Computed values

| Crystal | Case | Functional | Remark | Binding energy (positive if bound) relative to interstitial F 0.1 Å into the amorphous Al2O3 (Fermi level at the VBM of monolayer WSe2) [eV] | Binding energy (positive if bound) relative to interstitial F 0.1 Å into the amorphous Al2O3 (Fermi level at mid-gap of monolayer WSe2) [eV] |
|---|---|---|---|---|---|
| selenium vacancy with an added fluorine atom near the interface of amorphous Al₂O₃ on monolayer WSe₂ | interface 1, 1.6 Å deep in the monolayer WSe₂ | r²SCAN+rVV10 | one site in one model; includes a wider rearrangement of the stack; not checked against measurements | 1.16 | 0.92 |